Calculated properties

Within PET-OMat-S (machine-learned potential), Sn2SiGe2 in Cm is found to have an elastic Debye temperature of 275.6 K.
Within DFT-HSE06, HgZn4S5 in I-4m2 is found to have an elastic Debye temperature of 298.8 K.
VMg5O6 in No. 12 was studied in DFT-PBEsol, where its elastic Debye temperature equals 855.1 K.
NaS2F2 in No. 12 was studied in DFT-PBEsol, where its elastic Debye temperature equals 326.1 K.
Within DFT-PBEsol, CsRb3Te2 in P-4m2 is found to have an elastic Debye temperature of 109.4 K.
Within HISS, MgPt2Al in P4/mmm is found to have an elastic Debye temperature of 347.0 K.
Within DFT-PBEsol, Ca4MgO5 in No. 87 is found to have an elastic Debye temperature of 691.2 K.
Within GAM, AgRb4CsO2Te in No. 123 is found to have an elastic Debye temperature of 121.4 K.